compound  space group  system  theory  formation energy per atom [eV atom⁻¹]
Hf2Re  P63/mmc  -  GGA-PBE  0.10
V4Os3Si  Im-3m  no spin  r²SCAN  -0.23